Computed values

With r2SCAN on HSE06 geometries, we obtain for the complex formed by an O vacancy and an O vacancy in theta-aluminum oxide (C2/m, monoclinic) (charge -1, spin 1/2, on the O site with 3 Al at a mean 1.83 Å and the O site with 3 Al at a mean 1.79 Å, about C1 symmetry, nucleus: Al with 3 O at 1.81 to 1.91 Å, 2.93 Å from the atom with the most spin) a ²⁷Al quadrupolar coupling constant of -11.4 MHz and a net spin within the atom's Voronoi cell of 0.161 electrons. Calculations on the complex formed by an interstitial H atom and a substitutional Y impurity at the Al site in AlN (aluminum nitride) (charge 0, spin 1/2, about Cs symmetry, nucleus: Al with 4 N at 1.87 to 1.89 Å, 4.08 Å from the atom with the most spin) with DD-PBE0 on HSE06 geometries (remark: this charge is never the stable one) yield a ²⁷Al quadrupolar coupling constant of -1.81 MHz and a net spin within the atom's Voronoi cell of 0.006 electrons. With PBEsol on HSE06 geometries, we obtain for Al on Si's site next to Mg on Si's site in 4H-SiC (P63mc) (4H polytype, charge 0, spin 3/2, on the hexagonal site of Si and the quasi-cubic site of Si, about Cs symmetry, nucleus: Al with 4 C at 1.96 to 1.99 Å, part of the defect, 1.96 Å from the atom with the most spin) a ²⁷Al quadrupolar coupling constant of 4.48 MHz and a net spin within the atom's Voronoi cell of 0.017 electrons.